Within r²SCAN+SOC, an In-on-Zn substitution in Mg-Au-Zn compound Mg4Au2Zn (R-3m) (1/7 substitution) is found to have a density of states within about 0.4 eV of the Fermi level of 0.277 states/eV per atom. Within r²SCAN+D3(BJ)-ATM, neutral antisite Sb on the vanadium sublattice in vanadium palladium antimonide (VPd6Sb) (P4/mmm) (32-atom host supercell) is found to have a density of states within about 0.4 eV of the Fermi level of 0.566 states/eV per atom, a spin polarisation near the Fermi level of 32.32 %, a net spin moment of the cell of 6.386 μB and a largest spin moment on one atom of 2.024 μB. Within r²SCAN, neutral antisite Ag on the Mg sublattice in Mg-Y-Ag compound MgY2Ag5 (I4/mmm) (32-atom host supercell) is found to have a density of states within about 0.4 eV of the Fermi level of 0.484 states/eV per atom. Within M06-SX, Sn substituting for Zn (5-fold site) in CaZn2Al2 (P4/nmm) (25% Sn) is found to have a density of states within about 0.4 eV of the Fermi level of 0.201 states/eV per atom. A Ga-on-Si substitution (9-fold site) in lanthanum palladium silicide (LaPd6Si4) (P-6m2) (1/12 substitution) was studied in r²SCAN+rVV10, where its density of states within about 0.4 eV of the Fermi level equals 0.402 states/eV per atom. Within PBEsol, Sc substituting for Ca in CaTiNbIr2 (I-4m2) (1 in 5) is found to have a density of states within about 0.4 eV of the Fermi level of 0.659 states/eV per atom. A Fe-on-Ni substitution in delta-Al3Ni2 (P-3m1) (1/18 substitution) was studied in r²SCAN, where its density of states within about 0.4 eV of the Fermi level equals 0.325 states/eV per atom. Within BEEF-vdW, calcium titanium platinum silicide (Ca2TiPt3Si4) (C222) is found to have a density of states within about 0.4 eV of the Fermi level of 0.486 states/eV per atom. Within vdW-DF-C09, tantalum copper nitride (Ta17CuN18) (R3m) is found to have a density of states within about 0.4 eV of the Fermi level of 0.200 states/eV per atom. Within r²SCAN, Ru substituting for Ti in gamma-TiAl (P4/mmm) (6.25% Ru) is found to have a density of states within about 0.4 eV of the Fermi level of 0.783 states/eV per atom. A P-on-S substitution (next to 1 Nb and 2 Ta) in tantalum niobium tungsten sulfide (TaNb2WS8) (Pmm2) (1/16 substitution) was studied in r²SCAN+SOC, where its density of states within about 0.4 eV of the Fermi level equals 0.495 states/eV per atom. Within LDA, Sb substituting for Sn in TiSn2S6 (P-31m) (25% Sb) is found to have a density of states within about 0.4 eV of the Fermi level of 0.276 states/eV per atom. Cd substituting for Al in RuCuAl2 (Fm-3m) (1 in 16) was studied in SOGGA, where its density of states within about 0.4 eV of the Fermi level equals 0.424 states/eV per atom. Within r²SCAN, the Yb-Au compound Yb7Au3 (P6_3mc) (remark: doubtful: two programs disagree under PBEsol) is found to have a density of states within about 0.4 eV of the Fermi level of 6.503 states/eV per atom. the La-Ir-Pd-Ga compound LaIrPdGa2 (P4/nmm) was studied in r²SCAN, where its density of states within about 0.4 eV of the Fermi level equals 0.680 states/eV per atom. ruthenium iron silicide (RuFeSi) (Cmcm) was studied in r²SCAN, where its density of states within about 0.4 eV of the Fermi level equals 0.641 states/eV per atom, its spin polarisation near the Fermi level equals -45.99 % and its largest spin moment on one atom equals 2.534 μB.